DFT results

| crystal | symmetry | theory | remark | magnetic moment [μB/atom] |
|---|---|---|---|---|
| hexagonal yttrium hydroxide | P63/m | r2SCAN+rVV10 | - | 0.00 |
| YHfF7 | P21 | DFT-r2SCAN | - | 0.00 |
| Au2TiAl | Pmmn | DFT-r2SCAN | - | 0.00 |
| K2Ti4O9 | C2/m | DFT-HSE06 | - | 0.00 |
| Sc2Pt | Pnma | DFT-r2SCAN | - | 0.00 |
| Sc3PtGe3 | C2/m | DFT-r2SCAN | - | 0.00 |
| V8Co | R-3 | DFT-r2SCAN | the magnetic order is undecided | 0.08 |
| V3O7(OH) | P21/m | r2SCAN+rVV10 | - | 0.00 |
| CaCoSi2 | Cmcm | DFT-r2SCAN | - | 0.00 |
| HfCuSn | P63mc | DFT-r2SCAN | - | 0.00 |
| ZnMn3O7·3H2O | R-3 | r2SCAN+U+rVV10 | the magnetic order is undecided | 0.45 |
| PtTi3N2 | P63/mmc | DFT-r2SCAN | - | 0.00 |
| InIrO4 | P21/c | DFT-r2SCAN | - | 0.00 |
| CoCu8 | P-3m1 | DFT-r2SCAN | the magnetic order is undecided | 0.20 |
| Fe3SnGe2 | P6/mmm | DFT-r2SCAN | - | 0.00 |
| Ca2Ta5O9 | P4/mmm | DFT-r2SCAN | - | 0.00 |
| AuAsS | P21/c | vdW-DF3-opt2 | - | 0.00 |
| Mg3Al2Se6 | R-3m | DFT-r2SCAN | - | 0.00 |
| C15 HfCo2 | - | DFT-r2SCAN | - | 0.68 |
| calcium nitride | C2/m | DFT-r2SCAN | - | 0.00 |
| ZrGeSb | P4/nmm | DFT-r2SCAN | - | 0.00 |
| LiCo5S8 | F-43m | DFT-r2SCAN | - | 0.14 |
| sphalerite (zinc sulfide) | - | r2SCANh | - | 0.00 |
| Ca4Ti4O11 | P1 | DFT-r2SCAN | - | 0.10 |
| LiCu2Sn | P63/mmc | DFT-r2SCAN | - | 0.00 |
| SrBe2N2 | I4/mcm | DFT-r2SCAN | - | 0.00 |
| Li2MnV3O8 | R3 | DFT-HSE06 | - | 0.00 |
| Cs2Th2Te5 | Cmce | r2SCAN+rVV10 | - | 0.00 |
| manganese orthotellurate | R-3 | DFT-HSE06 | - | 0.00 |
| Hf3PbC2 | P63/mmc | DFT-r2SCAN | - | 0.00 |
| calcium hexafluorotitanate | Fm-3m | DFT-r2SCAN | - | 0.00 |
| Co4InGe3 | R3 | DFT-r2SCAN | - | 0.38 |